Calculated properties

The Y_Zr-Cl_O complex in monoclinic ZrO2 (space group P21/c, #14) (charge +1, spin 1/2, on the O site with 3 Zr at a mean 2.09 Å, about C1 symmetry, nucleus: Zr with 6 O at 2.02 to 2.30 Å and 1 Cl at 2.47 Å, 2.3 Å from the atom with the most spin) was studied in DD-PBE0 on HSE06 geometries (remark: this charge is never the stable one; the isotropic part is numerically unsure by about 3 MHz; the isotropic part lacks core polarization), where its isotropic hyperfine parameter a for zirconium-91 equals 7.09 MHz.
The N_O-Al_Hf complex in ordered Hf0.5Zr0.5O2 (space group Pc, #7) (polar orthorhombic phase, Hf and Zr in alternate (001) planes, charge -1, spin 1/2, on the O site with 2 Hf and 1 Zr at a mean 2.11 Å, about C1 symmetry, nucleus: Zr with 6 O at 2.01 to 2.34 Å and 1 N at 2.25 Å, 2.25 Å from the atom with the most spin) was studied in PBEsol on HSE06 geometries (remark: this charge is never the stable one; the isotropic part is numerically unsure by about 3 MHz; the isotropic part lacks core polarization), where its isotropic hyperfine parameter a for zirconium-91 equals 5.87 MHz.